| Compound | Symmetry | System | experiment | Method | Formation enthalpy [eV atom⁻¹] |
|---|---|---|---|---|---|
| TaNa3O4 | P2/c, no. 13 | - | - | r2SCAN | -2.54 |
| AcTc4Si2 | Cmmm | - | - | PBE | -0.44 |
| PdMgLiSb | F-43m, no. 216 | - | - | r2SCAN+rVV10 | -0.47 |
| TaON | Pca21, no. 29 | - | - | r2SCAN | -2.12 |
| sphalerite (ZnS) | - | - | formation enthalpy = -206 kJ/mol (sphalerite, 298 K) | r2SCAN | -0.98 |
| Al2BeSe4 | I-4, no. 82 | - | - | r2SCAN+rVV10 | -0.99 |
| AgThAsO | P4/nmm, no. 129 | - | - | HSE06+D3 | -2.04 |
| ErNa2Cl4F | Immm, no. 71 | - | - | r2SCAN | -2.62 |
| Ti3Ge | I-4, no. 82 | - | - | r2SCAN | -0.49 |
| Ba2NbMo3P4 | P42/mcm | - | - | PBE | -0.74 |
| CeB2 | P6/mmm, no. 191 | - | - | PBE | -0.49 |
| CuLa3SiS7 | P63, no. 173 | - | - | r2SCAN | -1.90 |
| TlLa3 | Pm-3m, no. 221 | - | - | PBE | -0.24 |
| Ir2BeSi | Fm-3m | - | - | r2SCAN | -0.69 |
| Cd3Ag2Cl8 | R-3m, no. 166 | - | - | r2SCAN+rVV10 | -1.10 |
| ordered LaCoGe0.5Si0.5 | P4/nmm, no. 129 | spin-paired calculation | - | r2SCAN | -0.58 |
| Ca2GeB2O7 | P-421m | - | - | r2SCAN | -2.79 |
| RuY2Na | Fm-3m, no. 225 | - | - | r2SCAN+rVV10 | 0.04 |
| YTeBr | Cmcm, no. 63 | - | - | r2SCAN+D4 | -1.87 |
| SnNi6Ta | P4/mmm, no. 123 | - | - | r2SCAN | -0.24 |
| OsLaSi | P4/nmm, no. 129 | - | - | r2SCAN | -0.71 |
| Pt6Rh9Ti3H2 | C222, no. 21 | - | - | r2SCAN | -0.49 |
| PbPtGd | P-62m, no. 189 | - | - | r2SCAN | -0.93 |
| CuAlSiTe4 | I-4 | - | - | r2SCAN+rVV10 | -0.26 |